DFT results

When peracetic acid oxidation of the Ge–Ge bond of the Ge model cluster Ge(OH)2F–GeH3 in water (3 additional explicit water molecules, 1 M etchant, stepwise oxidation) is calculated with r²SCAN-D4/SMD//B3LYP-D4 (remark: this method missed its lab check; the change with temperature is unreliable; ωB97M-V's barriers for Ge and SiGe are far above those from measured etch rates), the log10 of the Eyring rate per bond in s⁻¹ (80 °C, 1 mol/L of etchant) is 3.7.
We ran RPBE//rev-vdW-DF2 on CH3 adsorbed on Si-terminated IrSi(011) (axes b < a < c) precovered with 8.9 CH3 per nm² (1.57 nm² surface supercell) (remark: the same calculation in rev-vdW-DF2 missed its lab check on clean surfaces; the layer has a lower arrangement that the search missed) and found that its adsorption energy (negative if bound) is -0.49 eV and its change in adsorption energy from the clean surface (positive if weaker) is 1.81 eV.
We ran RPBE//r²SCAN+rVV10 on the reaction B(C2H5)3(g) → B(C2H5)2* + C2H5* (dissociative adsorption; B(C2H5)2 goes to the N atom and C2H5 to the Al atom) at two top atoms that face each other across a trough (bare Al and bare N) on clean AlN(10-10) (1.23 nm² cell) (remark: not checked against measurements) and found that its adsorption energy before reaction (negative if bound) is 0.13 eV and its reaction energy (from the separated reactants to the product) is 0.05 eV.
When an ordered alloy with V substituting for 1 of 8 Ti atoms in titanium mononitride (space group Fm-3m, #225) (neutral Ti7VN8 cell of symmetry Fm-3m, in tension along [100], other stresses relaxed) is calculated with PBEsol (remark: not checked against measurements; may be of another magnetic state; earlier instabilities weren't tested; the pure host has one before its peak; too small to tell from the k-mesh's error), the change in the ideal tensile strength from the pure host's is -0.2 %.
We ran r²SCAN ΔSCF on HSE06 geometries on a Hf atom (bonded to 6 O at 2.07 to 2.53 Å and 1 Hf at 3.24 Å; 1.7 Å from the defect's centre; 1.4 Å into the monoclinic HfO2 from the interface) at an O vacancy (charge 0; 0.7 Å into the monoclinic HfO2 from the interface) in a stack of layer of (001)-oriented m-HfO2 with an amorphous SiO2 underlayer (remark: atoms' shifts narrowly missed their lab check; one small model of the interface; the frozen core made Hf's shifts 21% too large in test molecules) and found that its core-level Hf 4f binding-energy shift (relative to the same atom without the defect) is -0.55 eV.
We ran r²SCAN ΔSCF on r²SCAN+rVV10 geometries on an S atom (bonded to 2 H, and to Si of the surface) of intact adsorbed H2S on Si0.5Ge0.5(100)-p(2×2) (clean, asymmetric-dimer model) (adsorbate coverage of 0.82 per nm²) (remark: its lab check passed, but had no case like this; one random arrangement of the alloy; at best metastable, as a reacted form is lower) and found that its core-level S 2p3/2 binding energy (from the vacuum level of the adsorbate-free surface, calibrated to one measured line) is 169.34 eV.
When interstitial N in rutile SnO2 (space group P42/mnm) (in the lowest form on its migration path) is calculated with PBEsol (remark: not checked against measurements), the relaxation volume (charge +3, Fermi level at the valence band top) is 10.2 Å³ and the relaxation volume (charge +3, Fermi level at the conduction band bottom) is 36.0 Å³.
We ran PBEsol on BN (space group P63mc) (wurtzite structure, in tension along [10-10], other stresses relaxed) and found that its true tensile stress (at 1% tensile strain) is 9.03 GPa, its true tensile stress (at 2.5% tensile strain) is 21.8 GPa, its true tensile stress (at 5% tensile strain) is 40.7 GPa, its true tensile stress (at 7.5% tensile strain) is 56.4 GPa, its true tensile stress (at 10% tensile strain) is 67.8 GPa and its true tensile stress (at 12.5% tensile strain) is 72.0 GPa.